According to transition-state theory on r2SCAN+rVV10 (no better than guessing on published processes), the initial uptake of Mo(C6H6)2 after the inhibitor acetic acid (100 Pa; a layer with a one-molecule gap in each cell wherever it stays) on bare Mo(110) versus amorphous Si3N4 with 4.3 NH2 and 4.3 NH per nm² (precursor at 10 Pa) (remark: this method missed its lab check on sticking probabilities; first steps on ideal surfaces, not a film's selectivity; one patch of a glass that a learned potential made; the slab has a lower form; this approach missed its lab check on selectivity; uptake on Si3N4 is rough) has a log10 of the uptake rate ratio of Mo(110) to Si₃N₄ at 150 °C of 3.9.